Computed values

When the gas-phase dissociative ionization e⁻ + SnMe2Br → SnMeBr⁺ + CH3 + 2 e⁻ is calculated with ωB97M-V//ωB97X-D3(BJ) (remark: not checked against measurements), the thermochemical threshold energy at 0 K is 9.83 eV.
We ran DFT-LDA on bilayer α-In2Se3 with AbBcA BaCcB stacking (tetrahedral sides facing away from each other) (under 2 GPa of vertical compressive stress, atomic planes lettered upward, capitals mark anions) (remark: not checked against measurements; a layer's own planes slip at some shifts, so it may keep its form only by symmetry) and found that its calculated band gap is 0.3 eV.